Simulation summary

Task: estimate the rev-vdW-DF2 result for Ga4Te2SeS (space group Pm, no. 6).
Answer: cell volume per atom 27.2 Å³ per atom

Q: What does r2SCAN give for the PdAu3 (10-10) surface (space group P63/mmc, no. 194) (9.8 Å thick film)?
A: The surface energy σ is 1.03 J/m^2.

Q: What does r2SCAN give for a neutral nickel antisite on the arsenic site in Zr2NiAsP (space group P63/mmc, no. 194) (supercell of 30 atoms)?
A: The mean density of states in a window of roughly ±0.4 eV centred on E_F is 0.407 states/eV per atom.

Task: estimate the rev-vdW-DF2 result for a neutral Ca-on-In antisite (6-fold site) in CaPd6In6 (space group C2/m) (26-atom cell, from the pure elements) (remark: doubtful: it includes the strain energy of another functional's geometry).
Answer: formation energy E_f 0.02 eV

Q: What does BEEF-vdW give for the CrB-type TaB (100) surface (6.5 Å thick film)?
A: The mean density of states in a window of roughly ±0.2 eV centred on E_F is 0.707 states/eV per atom.

Q: What does r2SCAN give for Ca substituting for K in K2Na2ThO4 (space group C2/m) (1 in 6)?
A: The total spin magnetic moment of the cell is 1 Bohr magnetons and the largest atomic spin magnetic moment is 0.023 Bohr magnetons.

Task: estimate the PBEsol result for InGa2PSb2 (space group Cm, no. 8).
Answer: bulk modulus 55 GPa

Task: estimate the r2SCAN result for the Mg2Cd2Se3Te (11-20) surface (space group R3m, no. 160) (10.8 Å thick film).
Answer: surface energy σ 0.38 J/m^2